Within optB88-vdW, SnPt$_2$Y (space group Fm$\bar{3}$m, No. 225) is found to have a formation energy of -0.8 eV per atom.